Computed values

When Ag2MoO4 in Fd-3m (temperature: 900, bands: hse06, carriers: electrons, doping: 19) is calculated with r2SCAN's bands fitted to HSE06's (with spin-orbit coupling), the HSE06 band gap of the underlying bands, including spin–orbit coupling is 3.57 eV.
We ran r2SCAN with independent particles and r2SCANh's gap, at long wavelengths on Ga2Se5 in I4/m (gap: own, wavelength: 800, thickness: 500) and found that its long-wavelength refractive index (IPA) is 3.04 and its IPA birefringence Δn(0) in the static limit is 0.651.
When SrO2 in C2/c is calculated with Boltzmann transport at a constant relaxation time (r2SCAN's bands fitted to HSE06's, with spin-orbit coupling), the peak thermoelectric power factor (PF) for electrons at 600 K with a constant relaxation time of 10 fs is 91.6 μW/(cm K²), the maximum n-type power factor along the best axis at 600 K (τ = 10 fs) is 214.0 μW/(cm K²), the (S²σ)_max for hole doping (CRTA, τ = 10 fs, T = 600 K) is 39.2 μW/(cm K²), the best-axis power factor S²σ at optimal hole doping at 600 K for a relaxation time of 10 fs is 79.0 μW/(cm K²), the conductivity mass for n-type doping of 10²¹ cm⁻³ at 600 K is 1.17 m0 and the Seebeck coefficient at 600 K and an electron concentration of 10²¹ cm⁻³ in the constant relaxation time approximation is -195 μV/K.
We ran derived from AMSET without the carriers' screening of phonons (r2SCAN's bands fitted to HSE06's, with spin-orbit coupling), and from the phonons' Boltzmann equation (r2SCAN) on BaAgScTe3 in Cmcm (temperature: 300) and found that its n-type zT_max at 600 K with κ_lat extrapolated from 300 K is 0.36.